Ge2Bi2Te5 (space group P1), neutral Te vacancy (site 6 of 10), 36-atom cell / PBE0 (remark: doubtful) / calculated widest band gap in the vicinity of the Fermi level: 1.266 eV / calculated HOMO-LUMO energy gap ΔEHL: 1.266 eV